## Mg3Ni2Al intermetallic (Fd-3m)
DFT-r2SCAN results
Ni–Al nearest-neighbor distance: 2.45 Å
Mg–Ni nearest-neighbor distance: 2.76 Å

## Ge2SiS4 (P21/c)
r2SCAN+rVV10 results
elastic tensor component C44: 12.7 GPa
elastic tensor component C55: 12.9 GPa
elastic tensor component C66: 13.8 GPa
elastic tensor component C15: -1.3 GPa
elastic tensor component C25: 2.2 GPa
elastic tensor component C35: -11.7 GPa

## C16H14Ag2CuN6 (C2/c)
DFT-HSE06 results
calculated minimum direct energy gap: 2.98 eV

## LaNiGa2Al4 intermetallic (P4/mmm)
DFT-r2SCAN results
G: 69.8 GPa
Young modulus: 169 GPa
negative ratio of transverse to axial strain: 0.21
theoretical density: 5.14 g cm⁻³
inverse volume compressibility: 96.6 GPa
universal elastic anisotropy index: 0.05

## Ce3Ni2Sn7 intermetallic (Cmmm)
DFT-r2SCAN results
colour parameter L*: 79
colour parameter a*: 0.00
b* (CIELAB color): 4
C*: 4

## Au2NiAl intermetallic (P4/mmm)
DFT-r2SCAN results
DOS at the Fermi level (SOC included): 0.46 per eV per atom

## barium manganese oxide (Ba3MnO5) (I4/mcm)
r2SCAN+U results
energy above hull (E_hull): 52 meV atom⁻¹
theoretical density: 5.83 g cm⁻³

## Li2RhIn intermetallic (F-43m)
DFT-r2SCAN results
Re(ε) at 633 nm: -11
dielectric loss factor ε″ at 633 nm wavelength: 12

## thallium neptunium vanadium chloride (TlNpVCl6) (P-31c)
DFT-HSE06 results
calculated bandgap energy: 3.69 eV

## calcium zirconium platinum phosphide (Ca2ZrPt7P3) (I-4m2)
DFT-r2SCAN results
Zr 4d PDOS per atom integrated over occupied states: 2.9
centroid of the occupied Zr 4d PDOS (EF = 0): -4.18 eV
Pt 5d PDOS per atom integrated over occupied states: 8.9
centroid of the occupied Pt 5d PDOS (EF = 0): -4.13 eV
P 3p PDOS per atom integrated over occupied states: 3.9
centroid of the occupied P 3p PDOS (EF = 0): -4.94 eV

## NpH2Br (R-3m)
r2SCAN+rVV10 results
main component Vzz of the EFG tensor at Br: 2.72 ×10²¹ V/m²
EFG asymmetry parameter η at the Br site: 0.22
magnitude of e²qQ/h at the Br site: 20.3 MHz
frequency of the uppermost Br NQR line: 10.2 MHz

## barium beryllium thorium nitride (BaBeTh2N4) (Cmcm)
DFT-r2SCAN results
Ba 5p PDOS per atom integrated over occupied states: 5.9
mean energy of the filled barium 5p states measured from the valence band edge: -12.19 eV
Th 6d PDOS per atom integrated over occupied states: 1.8
mean energy of the filled thorium 6d states measured from the valence band edge: -2.33 eV
Th 5f PDOS per atom integrated over occupied states: 0.7
mean energy of the filled thorium 5f states measured from the valence band edge: -1.30 eV

## silver gold selenide (Ag3AuSe3) (P-1)
DFT-r2SCAN results
density of electronic states at εF: 0.44 per eV per atom

## lithium iron bromide (Li6FeBr8) (I4/mmm)
r2SCAN+U results
main component Vzz of the EFG tensor at Fe: 20.3 ×10²¹ V/m²
EFG asymmetry parameter η at the Fe site: 0.05

## potassium iron plutonium oxide (K2FePuO6) (Fm-3m)
r2SCAN+U results
frequency of the uppermost O NQR line: 1.49 MHz

## lanthanum palladium tin antimonide (La2Pd4SnSb3) (P-4m2)
DFT-r2SCAN results
average interband ε₂ between 800 and 2500 nm: 25